Simulation summary

According to MACE-MPA-0 (machine-learned potential), Hf3ZrNb2V2N8 (P1, triclinic) has an energy of mixing from Hf2NbVN4 and Zr2NbVN4 in the Cm structure of -2.953 meV/atom.
According to r²SCAN+rVV10, HfZr3Nb2V2N8 (P1, triclinic) (remark: doubtful: it includes the strain energy of another functional's geometry) has an energy of mixing from Hf2NbVN4 and Zr2NbVN4 in the Cm structure of 0.770 meV/atom.